First-principles data

orthorhombic BaGeN2 [#64] by HISS -> theoretical band gap by HISS 4.09 eV, theoretical excess of the least direct gap over the band gap by HISS 0.00 eV
hexagonal Y2Be3Si6O18 [#192] by HISS -> theoretical band gap by HISS 6.85 eV, theoretical excess of the least direct gap over the band gap by HISS 0.00 eV
tetragonal ordered Ba0.5Sr0.5Cu2O2 [#119] by HISS -> theoretical band gap by HISS 3.39 eV, theoretical excess of the least direct gap over the band gap by HISS 0.13 eV
triclinic KGa2I2Br5 [#1] by HISS -> theoretical band gap by HISS 4.59 eV, theoretical excess of the least direct gap over the band gap by HISS 0.04 eV
monoclinic Rb3BN2 [#15] by HISS -> theoretical band gap by HISS 3.13 eV, theoretical excess of the least direct gap over the band gap by HISS 0.06 eV
tetragonal AgInS2 by HISS -> theoretical band gap by HISS 1.94 eV, theoretical excess of the least direct gap over the band gap by HISS 0.00 eV [measured: band gap 1.9 eV (chalcopyrite, 298 K, low-temperature form)]
gamma-InSe by HISS -> theoretical band gap by HISS 1.47 eV, theoretical excess of the least direct gap over the band gap by HISS 0.00 eV [measured: band gap 1.26 eV (γ, single crystal, 300 K, direct)]
orthorhombic ordered Hg0.5Zn0.5I2 [#50] by HISS -> theoretical band gap by HISS 2.77 eV, theoretical excess of the least direct gap over the band gap by HISS 0.00 eV
cubic Tl2TeCl6 [#225] by HISS -> theoretical band gap by HISS 3.39 eV, theoretical excess of the least direct gap over the band gap by HISS 0.27 eV
tetragonal Cu3AuB4Se8 [#81] by HISS -> theoretical band gap by HISS 2.82 eV
tetragonal ZnBr2 [#122] by HISS -> theoretical band gap by HISS 5.19 eV, theoretical excess of the least direct gap over the band gap by HISS 0.00 eV